First-principles data

r2SCAN meta-GGA run on Gd₂CdSe₄ (I4̄2d, No. 122) finished: ΔH_f = -1.71 eV atom⁻¹
r2SCAN meta-GGA run on V₄WGaC₄ (P6̄m2, No. 187), spin-unpolarized finished: ΔH_f = -0.52 eV atom⁻¹
rev-vdW-DF2 run on ThOBr₂ (P6₃/mmc, No. 194) finished: ΔH_f = -2.66 eV atom⁻¹; vs experiment: ThOBr2 (phase not stated): formation enthalpy -1129.7 kJ/mol (298 K)
r2SCAN meta-GGA run on CrBr₂ (C2/m, No. 12) finished: ΔH_f = -1.01 eV atom⁻¹; vs experiment: formation enthalpy -302.1 kJ/mol (monoclinic, 298 K)
r2SCAN+rVV10 run on Cs₃LaSb₂ (Ibam, No. 72) finished: ΔH_f = -0.82 eV atom⁻¹
r2SCAN+D4 run on P3N3Br6 (Cm) finished: ΔH_f = -0.39 eV atom⁻¹
r2SCAN meta-GGA run on LiTiNiAl (F-43m) finished: ΔH_f = -0.48 eV atom⁻¹
DFT-LDA run on ZnMnO₂ (I4̄2d, No. 122) finished: ΔH_f = -1.47 eV atom⁻¹
r2SCAN+rVV10 run on Pb₂ThO₄ (I4/mmm, No. 139) finished: ΔH_f = -2.51 eV atom⁻¹
r2SCAN meta-GGA run on Cs₂HgZnF₆ (Fm3̄m, No. 225) finished: ΔH_f = -2.50 eV atom⁻¹
r2SCAN+rVV10 run on MgCd₂S₃ (Imm2, No. 44) finished: ΔH_f = -1.07 eV atom⁻¹
r2SCAN+U run on LiMn₂GeO₆ (P1̄, No. 2) finished: ΔH_f = -2.00 eV atom⁻¹
DFT (PBE) run on HfB₂ (R3̄m, No. 166) finished: ΔH_f = -0.60 eV atom⁻¹; vs experiment: HfB2 (P6/mmm): formation enthalpy -80 kcal/mol (298 K)
r2SCAN+U+rVV10 run on CoReO₄ (Immm, No. 71) finished: ΔH_f = -1.64 eV atom⁻¹
r2SCAN meta-GGA run on ZrBeC (P6₃/mmc, No. 194) finished: ΔH_f = -0.64 eV atom⁻¹
DFT (PBEsol) run on TiOF₂ (P3₁21, No. 152) finished: ΔH_f = -3.32 eV atom⁻¹